Computed values

OH-terminated α-Al2O3(0001) with 15.3 bridging OH nm⁻², band of the O-H stretch of weakly hydrogen-bonded OH bonded to two Al (2 modes per cell) at the reacting site after the step O-H* + O-MoF5* → (O)2MoF4* + HF (earlier: MoF6 binds at O-H and loses F as HF), 1.4 nm² per periodic cell
functional: DFT (PBEsol)
remark: not checked against measurements; the product may have lower forms; rough, from few k-points
infrared intensity per cell, sum of the two in-plane polarizations: 25 km/mol

Ge(110) surface with all other surface sites capped by H, reaction Al(CH3)3(g) → Al(CH3)2* + CH3* (dissociative adsorption) at two bonded surface atoms (bare Ge and bare Ge), in-plane supercell area 1.36 nm²
functional: HSE06-D3(BJ)//r²SCAN+rVV10 with a ωB97M-V cluster correction
remark: not checked against measurements
precursor-state adsorption energy before reaction (negative = bound): -0.77 eV
energy of the product relative to the separated reactants: -2.01 eV

zinc-blende GaAs in F-43m, interstitial As, charge 0, spin 1/2, about Cs symmetry, nucleus: Ga with 5 As at 2.44 to 2.72 Å, 2.72 Å from the atom with the most spin, mean of 2 alike
functional: PBEsol on HSE06 geometries
remark: the isotropic part lacks core polarization
isotropic hf interaction constant a of ⁶⁹Ga: -36.7 MHz
Ga-69 dipolar hyperfine constant A_dip (A∥ = A_iso + 2A_dip): -1.94 MHz

β-MgPd3 in Pm-3m
functional: r²SCAN + SOC
remark: not checked against measurements
G/A (ballistic) across (001): 0.854 ×10¹⁵ S/m²
G/A (ballistic) across (110): 0.899 ×10¹⁵ S/m²
G/A (ballistic) across (111): 0.907 ×10¹⁵ S/m²
average Sharvin conductance per unit area over all plane orientations: 0.888 ×10¹⁵ S/m²

β-Ga2O3 (C2/m) with Se on 2.78% of the O sites (1.6×10²¹ cm⁻³), periodic array of neutral dopants, site beside 3 Ga (1 of them tetrahedral), at the undoped r2SCAN lattice, no spin-orbit coupling
functional: DFT (r2SCAN)
remark: not checked against measurements
change in VBM energy due to doping, with the host atom cores as reference: -0.123 eV
band-unfolding weight of the VBM state: 71 %
percentage contribution of selenium to the valence band maximum (VBM): 2.3 %
conduction-band shift ΔEc relative to the undoped crystal, aligned at the host cores: 0.139 eV
spectral weight retained by the conduction band edge: 96 %
Se-projected weight of the conduction-band edge: 1.6 %

t-phase ZrO2 (P42/nmc) with 6.25% La (cation-site basis) and 1.56% compensating O vacancies (O-site basis), film constrained in plane to the (001) net of the polar phase, biaxially strained by -2%, own lowest-energy orientation, alloy modeled by one Zr30La2O63 SQS
functional: r²SCAN+rVV10
mean qB(La): 2.14 e
mean qB(Zr): 2.69 e
mean qB(O): -1.35 e

InGaZnO4 (amorphous), Ga atom (bonded to 5 O; 3.38 Å from the defect) at interstitial H (charge +1; as a hydroxyl; nearest metals Ga at 2.5 Å, Zn at 2.6 Å, Zn at 2.7 Å, In at 2.7 Å and Zn at 3.1 Å)
functional: HSE06 on r²SCAN geometries
remark: such values missed their lab check; a learned potential made the glass
⁷¹Ga quadrupole coupling C_Q (eQV_zz/h): 20.9 MHz

amorphous HfO2 with 6.7 OH per nm², dimethylbis(methylcyclopentadienyl)hafnium adsorbed on a full inhibitor layer of bis(dimethylamino)dimethylsilane (bound by SiMe2(NMe2)2 + H* → SiC4H12N* + C2H7N; 1.7 per nm²), 1.19 nm² cell
functional: transition-state theory on ωB97M-V//r²SCAN+rVV10
remark: not checked against measurements; crowded by its periodic images; one patch of a glass that a learned potential made; with estimated vibrations
Arrhenius activation energy of molecular desorption at 250 °C: 0.70 eV
log10 k_des (k_des in s⁻¹) for desorption of the intact molecule at 150 °C: 10.0
log10 k_des (k_des in s⁻¹) for desorption of the intact molecule at 250 °C: 11.6
log10 k_des (k_des in s⁻¹) for desorption of the intact molecule at 350 °C: 12.7

dissociative electron attachment to gas-phase Ga(PH3) giving Ga⁻ + PH3
functional: CCSD(T)//ωB97X-D3(BJ)
remark: not checked against measurements; an atom's spin-orbit lowering may be too small
thermochemical threshold Eth(0 K): -0.10 eV

gas-phase reaction Ru(hfac)2(CO)2 → Ru(hfac)(CO)2 + hfac, hfac: hexafluoroacetylacetonate
functional: ωB97M-V//PBE0-D3(BJ)
remark: not checked against measurements
ΔH_rxn at 298 K: 336.8 kJ/mol

Al(CH3)2 adsorbed on Ru(10-15)
functional: rev-vdW-DF2
remark: some starts fell apart, so it may be short-lived
adsorbate net charge from Bader charge analysis: 0.80 e
work function shift on adsorption at 1 adsorbate per 1.35 nm²: -0.45 eV
highest adsorbate normal-mode frequency (harmonic approximation): 2992 cm⁻¹

gaseous HfCl3(NH3)⁻, singlet, anion of: amminetrichlorohafnium
functional: ωB97X-D3(BJ)
smallest hafnium–chlorine internuclear separation (central atom to ligand): 2.406 angstrom
longest center-to-ligand Hf–Cl distance: 2.445 angstrom
distance between Hf and N: 2.348 angstrom
minimum Cl-Hf-Cl angle: 101 degrees
maximum Cl–Hf–Cl valence angle: 157 degrees
θ_min(Cl–Hf–N): 79 degrees

gas-phase abstraction Co(tmeda)Cl2 + H → Co(CH3N(CH2)CH2CH2N(CH3)CH3)Cl2 + H2, tmeda: tetramethylethylenediamine
functional: ωB97M-V//ωB97X-D3(BJ)
remark: spin-contaminated
Eckart κ(T) for the highest transition state at T = 100 °C: 8.2
Eckart κ(T) for the highest transition state at T = 200 °C: 3.2
Eckart κ(T) for the highest transition state at T = 300 °C: 2.1
Eckart κ(T) for the highest transition state at T = 400 °C: 1.7

C in Fd-3m, under uniaxial tension along [100], all other stress components relaxed
functional: RPBE
Cauchy stress at 15% tensile strain: 126.5 GPa
Cauchy stress at 17.5% tensile strain: 141.7 GPa
Cauchy stress at 20% tensile strain: 154.7 GPa
Cauchy stress at 22.5% tensile strain: 165.9 GPa
Cauchy stress at 25% tensile strain: 175.4 GPa
Cauchy stress at 27.5% tensile strain: 183.1 GPa

reaction Co(iPr-amd)2* + H* → Co(iPr-amd)* + HiPr-amd* on Al/Co-terminated CoAl(110), HiPr-amd: N,N'-diisopropylacetamidine, iPr-amd: N,N'-diisopropylacetamidinate
functional: optB88-vdW//rev-vdW-DF2
remark: the same calculation in rev-vdW-DF2 missed its lab check; the program warned about an electronic state
activation energy relative to the separately adsorbed reactants: 2.36 eV

C-type Y2O3, aluminum-hydrogen pair (Al_Y–H_i), charge-state-specific ground-state geometry
functional: hybrid DFT (HSE06)
remark: the supercell may bias an open shell's anisotropy; not checked against measurements
(dE_f/dε_∥)_min over orientations, (001) biaxial strain, tension positive, q = +2, EF = E_VBM: 1 meV/%
max. slope of formation energy vs. (001) biaxial tensile strain across orientational variants of the defect, q = +2, EF = VBM: 73 meV/%
minimum ∂E_form/∂ε over orientations, uniaxial tension along [110] with lateral relaxation, charge state +2, Fermi level at Ev: -58 meV/%
max. dE_f/dε over orientations (uniaxial stress ∥ [110], tensile ε > 0, q = +2, EF = E_VBM): 63 meV/%

Zn2SnO4 in P4122, interstitial Mg, with the pure elements as reservoirs
functional: hybrid DFT (HSE06)
remark: a lower state may be missing; the guest may have taken a host atom's site; not checked against measurements
formation energy ΔEf with the Fermi level at the center of the bandgap: -3.00 eV
q minimizing the formation energy E_f(q) at EF = Eg/2 above the VBM: 2 e
formation energy at the VBM for charge state +2: -6.33 eV

amorphous indium gallium zinc oxide with an atomic ratio of In:Ga:Zn = 1:3:2, In atom (neighbours O at 2.04, 2.10, 2.13 and 2.25 Å; nearest metal Ga at 3.07 Å; 2.04 Å from the defect) at an O vacancy (charge +1; the missing O was bonded to 2 In, 1 Ga and 1 Zn; nearest metals In at 2.0 Å, In at 2.0 Å, Ga at 2.2 Å, Zn at 2.5 Å and Zn at 3.6 Å)
functional: DFT (r2SCAN)
remark: not checked against measurements; a learned potential made the glass; this method's Ga and In couplings were 30 to 70% too small in two measured radicals; the isotropic part lacks core polarization; this form is never the stable one in HSE06
¹¹⁵In hyperfine tensor average (Axx + Ayy + Azz)/3: 1023 MHz
smallest-magnitude principal value of the ¹¹⁵In hyperfine tensor: 993 MHz
¹¹⁵In A-tensor principal value (middle by absolute value): 995 MHz
largest-magnitude eigenvalue of the In-115 hyperfine matrix: 1082 MHz

one Sn atom on free-standing monolayer 1H-WS2 with two neighbouring S vacancies in the upper face, at the transition state for passing through
functional: r²SCAN+rVV10
height above the mid-plane of the sheet: -2.12 angstrom
QB(Sn): 1.03 e
atomic moment of tin by Hirshfeld analysis: 0.10 μ_B
total magnetic moment: 0 μ_B
distance of closest approach between Sn and S atoms: 2.35 angstrom
distance of closest approach between Sn and W atoms: 2.71 angstrom

CH3NH adsorbed on Si-terminated PtSi(011) (axes b < a < c)
functional: rev-vdW-DF2
closest N(ads)–Si(surf) contact: 1.71 angstrom
length of the C–H bond in the adsorbed state: 1.10 angstrom
length of the C–N bond in the adsorbed state: 1.46 angstrom
length of the N–H bond in the adsorbed state: 1.02 angstrom

amorphous SiO2 with 4.1 OH per nm², methoxo(methyl)bis(methylcyclopentadienyl)hafnium adsorbed on a full inhibitor layer of trimethoxy(propyl)silane (bound by Si(nPr)(OMe)3 + H* → SiC5H13O2* + CH4O; 2.8 per nm²), 1.45 nm² cell
functional: transition-state theory on optB88-vdW//r²SCAN+rVV10
remark: not checked against measurements; one patch of a glass that a learned potential made; the slab has a lower form; with estimated vibrations
log10 k_des (k_des in s⁻¹) for desorption of the intact molecule at 150 °C: 8.2
log10 k_des (k_des in s⁻¹) for desorption of the intact molecule at 250 °C: 10.3
log10 k_des (k_des in s⁻¹) for desorption of the intact molecule at 350 °C: 11.6

substitutional Sn at the Al site of the Σ5 (310)[001] symmetric tilt grain boundary in CsCl-type RuAl, Al-site substitution at the loosest site, GB area per solute 0.84 nm²
functional: DFT (r2SCAN)
remark: not checked against measurements
ΔE_seg from a substitutional site in bulk RuAl (negative = attractive): 0.05 eV

Ag + Ba system (two neutral atoms in free space), lowest electronic state identified
functional: scalar-relativistic r²SCAN
E(HOMO) at a distance of 1.4 Å: -2.54 eV
E(HOMO) at a distance of 1.5 Å: -2.51 eV
E(HOMO) at a distance of 1.6 Å: -2.46 eV
E(HOMO) at a distance of 1.8 Å: -2.32 eV
E(HOMO) at a distance of 2 Å: -2.79 eV
E(HOMO) at a distance of 2.2 Å: -2.82 eV

Si DB backed by three Si atoms near the Si(001)/HfO2 interface, 0.6 Å into the Si from interface 1, the upper (001) face of Si against HfO2, total charge 0, reaction: among the atoms of Si• + HF, a step that breaks Si-Si, Hf-F and O-H and forms Si-F, Si-H and O-Hf
functional: r²SCAN+rVV10
remark: one path at one site in one model; an end point may not be fully relaxed; the path dips below its end; not checked against measurements
ΔE_rxn: -0.10 eV